Calculated properties

formula & symmetry & system & theory & result \\
\hline
LaIrGe$_{3}$ & I4mm & (100) face, LaIrGe$_{3}$-terminated, with LaIrGe$_{3}$ beneath & DFT-r2SCAN & La surface-atom displacement along the outward normal, referenced to the slab center -0.20 Å; Ge surface-atom displacement along the outward normal, referenced to the slab center 0.14 Å; Ir surface-atom displacement along the outward normal, referenced to the slab center -0.19 Å \\
orthorhombic LiInSe$_{2}$ & - & lithium-on-indium antisite, at the chemical potential limit most favorable to the defect & r2SCAN+rVV10 with HSE06 band edges & defect formation energy at the valence band maximum (q = 0) 1.66 eV; defect formation energy at the valence band maximum (q = -1) 2.62 eV; defect formation energy at the valence band maximum (q = -2) 4.05 eV \\